Computed values

Calculations on trigonal Ba<sub>2</sub>SrZr<sub>2</sub>SnO<sub>9</sub> in No. 156 (at 8 GPa) with PET-OMat-S+D3(BJ) (machine-learned potential) yield a volume per atom of 13.9 Å³/atom.
With PBE+U, we obtain for monoclinic KFeTi<sub>3</sub>O<sub>8</sub> in No. 8 a highest spin moment of any atom of 4.280 μ_B.